Calculated properties

| crystal | space group | system | method | result |
|---|---|---|---|---|
| khatyrkite (Al2Cu) | - | - | PBE+D4 | density of states within about 0.4 eV of the Fermi energy 0.346 states/eV per atom |
| Pd4Te7S | R3 | - | PBEsol | density of states within about 0.4 eV of the Fermi energy 0.579 states/eV per atom |
| Co3Cu3Al2 | R-3m, #166 | (10-10) slab, 4.7 Å thick film | PBEsol | surface energy 1.93 J/m² |
| MnCoGa2 | I4/mmm, #139 | neutral antisite gallium on the manganese sublattice (Ga_Mn), 32-atom supercell | PBEsol | density of states within about 0.4 eV of the Fermi energy 0.646 states/eV per atom; degree of spin polarisation around EF -1.44 %; total spin moment per cell 2.449 μB; largest atomic spin magnetic moment 2.501 μB |